DFT results

Formula	Space group	System	Method	Remark	Result
NbGe2 (niobium digermanide)	I4/mmm, no. 139	-	MS2	-	density of states N(E) averaged over approximately E_F ± 0.2 eV 0.297 states/eV per atom; average band velocity magnitude at E_F 7.117 10⁵ m/s
Ni-Au-Cu-Sn compound Ni4AuCuSn2	R-3m, no. 166	+1.5% biaxial strain in the (0001) plane	PW91	-	density of states N(E) averaged over approximately E_F ± 0.2 eV 0.517 states/eV per atom
Be (beryllium)	P63/mmc, no. 194	at 12 GPa	r2SCAN+rVV10	-	density of states N(E) averaged over approximately E_F ± 0.2 eV 0.052 states/eV per atom; orientationally averaged unscreened plasma frequency 6.089 eV; ω_p (basal plane) 6.538 eV; free-carrier plasma energy in the c direction 5.071 eV; mean ρ_0 × λ over crystal directions 18.24 10⁻¹⁶ Ω m²; basal-plane ρλ 16.17 10⁻¹⁶ Ω m²
lithium yttrium silver phosphide LiYAgP2	Pmmm, no. 47	-2% uniaxial strain along [010]	optB88-vdW	-	density of states N(E) averaged over approximately E_F ± 0.2 eV 0.424 states/eV per atom
chromium selenide Cr3Se4	-	freestanding sheet, +2% uniaxial strain along a shortest lattice vector	PW91	-	density of states N(E) averaged over approximately E_F ± 0.2 eV 0.467 states/eV per atom; spin polarisation of the electronic states near the Fermi level 96.38 %; highest spin magnetic moment among all atomic sites 3.346 μB
VS2 (vanadium disulfide)	-	freestanding sheet, +0.75% uniaxial strain along a shortest lattice vector	DFT-LDA	-	density of states N(E) averaged over approximately E_F ± 0.2 eV 0.943 states/eV per atom; spin polarisation of the electronic states near the Fermi level -4.53 %; highest spin magnetic moment among all atomic sites 0.128 μB
NbSnC2	P-3m1	-	rev-vdW-DF2	-	density of states N(E) averaged over approximately E_F ± 0.2 eV 0.213 states/eV per atom
V-Al compound VAl	P-6m2, no. 187	+3% biaxial strain in the (0001) plane	r2SCAN meta-GGA	-	density of states N(E) averaged over approximately E_F ± 0.2 eV 0.601 states/eV per atom; average band velocity magnitude at E_F 3.907 10⁵ m/s
Al-Co compound AlCo3	P-6m2, no. 187	-	r2SCAN meta-GGA	-	density of states N(E) averaged over approximately E_F ± 0.2 eV 0.710 states/eV per atom; average band velocity magnitude at E_F 3.179 10⁵ m/s; spin polarisation of the electronic states near the Fermi level -48.85 %; highest spin magnetic moment among all atomic sites 1.959 μB
Pt-Cd compound PtCd4	P4/nbm, no. 125	-	LAK	doubtful	density of states N(E) averaged over approximately E_F ± 0.2 eV 0.241 states/eV per atom
AgO	P42/mmc	+1.6% biaxial strain in the (001) plane	r2SCAN meta-GGA	-	density of states N(E) averaged over approximately E_F ± 0.2 eV 0.420 states/eV per atom; average band velocity magnitude at E_F 3.707 10⁵ m/s; E(ε) − E(0) 2.243 meV/atom; mean in-plane stress σ_∥ (positive = tensile) 1.788 GPa
Pb2Si3	Cm	-	r2SCAN meta-GGA	doubtful	density of states N(E) averaged over approximately E_F ± 0.2 eV 0.048 states/eV per atom
magnesium iron oxide MgFeO2	R-3m, no. 166	+1.6% biaxial strain in the (0001) plane	DFT (PBE)	-	density of states N(E) averaged over approximately E_F ± 0.2 eV 0.458 states/eV per atom; average band velocity magnitude at E_F 2.046 10⁵ m/s; spin polarisation of the electronic states near the Fermi level -100 %; highest spin magnetic moment among all atomic sites 3.556 μB
Ti2Ta2NbCo5	P4/mmm	+3% biaxial strain in the (110) plane	DFT (PBE)	-	density of states N(E) averaged over approximately E_F ± 0.2 eV 1.164 states/eV per atom; mean in-plane stress σ_∥ (positive = tensile) 4.225 GPa
MgAl2CGe	P3m1, no. 156	+2.4% uniaxial strain along [0001], other dimensions held	DFT-LDA	-	density of states N(E) averaged over approximately E_F ± 0.2 eV 0.204 states/eV per atom; E(ε) − E(0) 3.414 meV/atom; stress along the uniaxial loading direction (positive for tension) 2.532 GPa
rock-salt titanium nitride	-	+1.5% biaxial strain in the (001) plane	DFT-LDA	-	density of states N(E) averaged over approximately E_F ± 0.2 eV 0.420 states/eV per atom; average band velocity magnitude at E_F 7.053 10⁵ m/s
AuSn2Sb2	Aea2	+1% biaxial strain in the (001) plane	DFT (PBEsol)	doubtful	density of states N(E) averaged over approximately E_F ± 0.2 eV 0.484 states/eV per atom; E(ε) − E(0) 1.072 meV/atom
WTaS4	P-6m2	-	DFT (PBE)	-	density of states N(E) averaged over approximately E_F ± 0.2 eV 0.390 states/eV per atom
211 MAX phase Ti2AlC	-	-	MS2	-	density of states N(E) averaged over approximately E_F ± 0.2 eV 0.355 states/eV per atom
In2PSb	P3m1, no. 156	+1% biaxial strain in the (0001) plane, other dimensions held	SCAN	-	density of states N(E) averaged over approximately E_F ± 0.2 eV 0.035 states/eV per atom
Cu6InBi	Pmm2	+3.6% biaxial strain in the (001) plane, other dimensions held	DFT (PBE)	-	density of states N(E) averaged over approximately E_F ± 0.2 eV 0.309 states/eV per atom; E(ε) − E(0) 22.47 meV/atom; mean in-plane stress σ_∥ (positive = tensile) 6.092 GPa
Mn3C (trimanganese carbide)	Cmcm, no. 63	at 6 GPa	DFT (PBE)	doubtful	density of states N(E) averaged over approximately E_F ± 0.2 eV 1.101 states/eV per atom
Ni-Cu-Sn compound Ni3Cu3Sn2	R3m, no. 160	at 5 GPa	DFT (PBE)	-	density of states N(E) averaged over approximately E_F ± 0.2 eV 0.440 states/eV per atom
hafnium silver germanide HfAgGe	I4/mmm, no. 139	-	DFT (PBE)	-	density of states N(E) averaged over approximately E_F ± 0.2 eV 0.251 states/eV per atom
InAl2BSb4	P3m1, no. 156	-	r2SCAN meta-GGA	-	density of states N(E) averaged over approximately E_F ± 0.2 eV 0.058 states/eV per atom
VMo2CrN4	P-6m2	+3.6% shear strain between [11-20] and [0001]	DFT (PBEsol)	-	density of states N(E) averaged over approximately E_F ± 0.2 eV 0.466 states/eV per atom; E(ε) − E(0) 9.635 meV/atom; stress in shear 9.539 GPa
SnSi4Ge5	R3m	-1.5% biaxial strain in the (10-10) plane, other dimensions held	AM05	-	density of states N(E) averaged over approximately E_F ± 0.2 eV 0.055 states/eV per atom
MnCoSSe	-	sheet	DFT (PBEsol)	-	density of states N(E) averaged over approximately E_F ± 0.2 eV 0.690 states/eV per atom
SnSeTe	-	freestanding sheet	PBE+SOC	-	density of states N(E) averaged over approximately E_F ± 0.2 eV 0.352 states/eV per atom
Zn2SeTe	P-6m2, no. 187	-	revPBE	-	density of states N(E) averaged over approximately E_F ± 0.2 eV 0.190 states/eV per atom; average band velocity magnitude at E_F 4.847 10⁵ m/s
tantalum niobium carbide TaNb2C3	P-6m2, no. 187	on the lattice of TaNb2N3	DFT (PBE)	-	density of states N(E) averaged over approximately E_F ± 0.2 eV 0.711 states/eV per atom
Ru-Co-Ni compound Ru2CoNi	R-3m, no. 166	-	revPBE	-	density of states N(E) averaged over approximately E_F ± 0.2 eV 1.275 states/eV per atom; average band velocity magnitude at E_F 3.512 10⁵ m/s; spin polarisation of the electronic states near the Fermi level -5.38 %; highest spin magnetic moment among all atomic sites 1.142 μB